Formula, Space group, Case, Functional, Remark, Highest optical phonon frequency at Γ [cm^-1]
AgAl₆Ca, P4/mmm, -, DFT-PBEsol, without LO-TO splitting, 405
Ca4BiS2I, I4/mmm, -, DFT-r2SCAN, without LO-TO splitting, 232
Ni4N, Pm-3m, -, DFT-r2SCAN, without LO-TO splitting, 553
hafnium diantimonide (HfSb₂), P4/nmm, strained +6.75% in shear between [110] and [001], DFT-r2SCAN, without LO-TO splitting, 200
Cd₄Mg₂SSe₄Te, C2/m, "-2.25% equibiaxial strain in (001), other strain components zero", N12, without LO-TO splitting, 250
Br₂HK, R3̄m, -, PET-OMat-S (machine-learned potential), without LO-TO splitting, 885
BaB2SnO6, R-3, -1% biaxial strain in the (0001) plane, DFT-r2SCAN, without LO-TO splitting, 1250
CuIn₃IrTi₃, P6̄, -, PET-MAD-S 1.6 (machine-learned potential), without LO-TO splitting, 242
CsCuK₄O₂S, P4/mmm, at the lattice parameters of RbK₄CuO₂S, HISS+SOC, without LO-TO splitting, 687
Co₃Ge₂Sn₂, Immm, -, DFT-r2SCAN, without LO-TO splitting, 253
B2 MnZn, Pm3̄m, at the lattice parameters of TaMn, DFT-PBEsol, without LO-TO splitting, 210
Mo2Ru4AgAl, R-3m, -2.4% uniaxial strain along [0001], DFT-PBEsol, without LO-TO splitting, 391
CdAs2, I4122, +1.6% uniaxial strain along [001], DFT-HSE06, without LO-TO splitting, 264
As₂Ga₄InP₃, R3m, "uniaxially strained by +1.5% along [112̄0], zero transverse strain", DFT-HSE06, without LO-TO splitting, 380
Ni2B, I4/mcm, +1.2% uniaxial strain along [001], DFT-r2SCAN, without LO-TO splitting, 496
CGe₃Si₂, Imm2, -, GFN1-xTB (tight binding), without LO-TO splitting, 497